Calculated properties

S_C–H complex near the SiO₂/4H-SiC(11-20) interface (2.2 Å into the 4H-SiC from interface 1) was studied in HISS (remark: one site in one model; shallow levels aren't counted; includes a wider rearrangement of the stack), where its stable charge with the Fermi level at the VBM of 4H-SiC equals 2 e and its stable charge with the Fermi level at the CBM of 4H-SiC equals -1 e.